At the r2SCAN meta-GGA level, the (001) surface of Sc2SiS in Cmcm (ending in Sc2SiS over Sc2SiS) shows a vertical relaxation of surface silicon (negative towards the centre of the slab) of 0.11 angstrom and a vertical relaxation of surface sulfur (negative towards the centre of the slab) of 0.04 angstrom.
At the r2SCAN with HSE06 band edges level, Ga on Sn's site in Ga4SnS7 in Pc (in the growth that favours it most) (remark: further charges may be stable) shows an energy of defect formation with the Fermi level at the gap centre of 0.98 eV.